Calculated properties

At the r2SCAN+rVV10 level, Ca2NiPd (space group Fm-3m, No. 225) shows a net spin moment of 0.00 Bohr magnetons per atom. According to DFT (PBE), LiIr3 (space group P-6m2, No. 187) has a net spin moment of 0.00 Bohr magnetons per atom. According to r2SCAN meta-GGA, LaPtAgSn2 (space group P4/nmm, No. 129) has a net spin moment of 0.00 Bohr magnetons per atom. At the r2SCAN meta-GGA level, NbIrSn (space group Pnma, No. 62) shows a net spin moment of 0.00 Bohr magnetons per atom. According to BEEF-vdW, CsRbF2 (space group P4/mmm) has a net spin moment of 0.00 Bohr magnetons per atom. According to r2SCAN meta-GGA, GdAl4 (space group Imma) has a net spin moment of 0.00 Bohr magnetons per atom. At the r2SCAN meta-GGA level, BaPd2Ga2 (space group C2/c) shows a net spin moment of 0.00 Bohr magnetons per atom. According to r2SCAN meta-GGA, hexagonal La2O3 (space group P-3m1) has a net spin moment of 0.00 Bohr magnetons per atom. According to DFT (PBE), Sc2Ru (space group I4/mcm, No. 140) has a net spin moment of 0.00 Bohr magnetons per atom. At the r2SCAN meta-GGA level, Hf2S (dihafnium sulfide) (space group P6_3/mmc, No. 194) shows a net spin moment of 0.00 Bohr magnetons per atom. According to HSE06+D3, Nb2WO6(SeO4)2 (space group C2, No. 5) has a net spin moment of 0.00 Bohr magnetons per atom. According to r2SCAN+rVV10, CsHf3SnSb4 (space group P6/mmm, No. 191) has a net spin moment of 0.00 Bohr magnetons per atom.